Calculated properties

According to r2SCAN+rVV10 shifted to the HSE06 gap, C16H26N2O7 (P1, no. 1) has a refractive index at long wavelengths of 1.62, an electronic permittivity of 2.64, a refractive index at 589 nm of 1.64, a birefringence at long wavelengths of 0.122, a birefringence at 589 nm of 0.134 and a Abbe number of 46.